Crystal  Space group  Functional  Remark  DFT-r2SCAN transition-state energy for bond cleavage in H2S [eV]
(110) cubic Be3Ni surface  Fm-3m, #225  DFT-r2SCAN  on (110), nearest to Be and Ni  -0.18